DFT results

With SevenNet-l3i5 (machine-learned potential), we obtain for La1 O4 Sr1 in #12 a bulk elastic modulus of 57 GPa.
With MACE-MPA-0 (machine-learned potential), we obtain for Ca2ScCu9 in C2/m a mean atomic volume of 16 Å3/atom.
With vdW-DF-cx, we obtain for BaAlSnH in P3m1 (remark: doubtful: it includes the strain energy of another functional's geometry) an E_f of -0.6 eV per atom.
With MACE-MPA-0 (machine-learned potential), we obtain for SrCuMnTe3 in P21/m an isotropic shear modulus μ (Hill approximation) of 14.57 GPa, a polycrystalline Young's modulus (Hill) of 38.34 GPa, a ν_VRH of 0.316, a longitudinal acoustic velocity (polycrystalline average) of 3.054 km/s, a shear sound speed (polycrystalline) of 1.586 km/s and a Debye temperature (elastic) of 173.8 K.
Calculations on a Se substitutional on Te (Se(Te)) in Na2 O6 Si1 Te1 in #146 (1-in-4 replacement) with HSE (remark: doubtful: two programs disagree under PBEsol) yield a substitutional energy of 2.0 eV.
With HSE, we obtain for Ca4 Ni1 S6 in #167 an E_f of -1.6 eV per atom.
Calculations on a neutral missing O atom (v(O)) (next to 1 Ir) in In2 Ir1 O6 in #58 (supercell size: 36 atoms, reference: pure elements) with r²SCAN yield an energy of formation of 1.7 eV.
Calculations on Br4 Cl2 Rb2 Tc1 in #139 with GGA-PBEsol yield a lowest zone-centre optic mode frequency (negative when imaginary) of 25.71 1/cm.
With HSE06@PBE, we obtain for an Al1 In1 Sb2(11-20) slab in #160 (4.5 Å thick film) an EA of 3.5 eV.
With r²SCAN, we obtain for an Ir4 Mg1(1 1 0) slab in #87 (17.2 Å thick film) an average nearest-neighbour interatomic distance of 2.614 angstrom, a z_max − z_min of the slab's atomic positions of 15.93 angstrom and a min. internuclear distance of 2.548 angstrom.
With GGA-PBEsol, we obtain for neutral Ni on the Pd site (Ni(Pd)) (next to 4 Fe, 2 Ni and 6 Pd) in Fe1 Ni1 Pd2 in #10 (cell size N_atoms = 32) an electronic density of states near the Fermi level (within about 0.4 eV) of 1.036 states/eV per atom, a spin polarisation in the vicinity of the Fermi level of -61.00 %, a total magnetic moment per cell of 34.23 Bohr magnetons and a max. atomic spin moment ms of 3.025 Bohr magnetons.
With HSE06@PBE, we obtain for a two-dimensional crystal of Ga2 S1 Se1 in #160 (3 layers thick) (remark: doubtful) an ionization potential (IP) of 5.6 eV.
Calculations on a two-dimensional crystal of Hf2 S5 Ta1 Te1 in #8 (2 layers thick) with r²SCAN+D3(BJ)+SOC yield an electronic density of states near the Fermi level (within about 0.2 eV) of 0.336 states/eV per atom.
With r²SCAN, we obtain for Ag1 Au3 La2 Si4 in #115 an electronic density of states near the Fermi level (within about 0.4 eV) of 0.307 states/eV per atom.
Calculations on Cl substituting for O in Ra2CaPtO6 in Fm-3m (1 in 24) with mBEEF (remark: doubtful: it includes the strain energy of another functional's geometry) yield a substitutional energy of 0.8 eV.
Calculations on a Pb substitutional on Al (Pb(Al)) in Al1 Be1 Ga1 Se4 in #82 (1-in-8 replacement) with r²SCAN+D3(BJ) (remark: doubtful: the moment doesn't fit the electron count, so bands are partly filled on this k-mesh) yield a total magnetic moment per cell of 0.750 Bohr magnetons and a max. atomic spin moment ms of 0.098 Bohr magnetons.
Calculations on an Al4 In1 Y5(1 1 0) slab in #123 (5.1 Å thick film) with HSE yield an E_vac − EF of 3.1 eV.
With BLYP, we obtain for Au1 Cu1 Pd5 Sn1 in #38 (remark: doubtful: it includes the strain energy of another functional's geometry) an E_f of -0.2 eV per atom.
With GGA-PBEsol, we obtain for a Co5 Mn3 Ni2(1 1 0) slab in #123 (5.2 Å thick film) (remark: not the ground state) a net spin moment of 2.1 μB/atom.
Calculations on Al5 Ga1 In2 S4 Se2 Te2 in #8 with rVV10 yield a harmonic average of the effective mass of holes over crystal directions of 0.298 m_0 and an alloy formation enthalpy from the Cm parent compounds In2Al5GaTe4S4 and In2Al5GaSe4S4 of 0.022 meV/atom.
Calculations on Sc3 Si1 Sn4 in #174 with MS2 yield an electronic density of states near the Fermi level (within about 0.4 eV) of 0.587 states/eV per atom.
Calculations on Co1 Fe2 Ni3 in #65 with r²SCAN+rVV10 yield a net spin moment of 1.6 μB/atom.
Calculations on a Ca substitutional on Cd (Ca(Cd)) in cadmium germanium diphosphide chalcopyrite (1-in-8 replacement) with GGA-PBEsol (remark: doubtful: it includes the strain energy of another functional's geometry) yield a substitutional energy of -1.1 eV.
Calculations on C2 Pb1 Si7 in #8 with GGA-PBEsol (remark: doubtful: it relaxed to a cell whose proportions differ from the given one's by over 8%) yield a mean atomic volume of 17 Å3/atom.